Crystal  Symmetry  Functional  Remark  W–neighbour distance averaged over the 2 closest atoms [Å]
WO2Cl2  Pmc21  rev-vdW-DF2  doubtful  1.792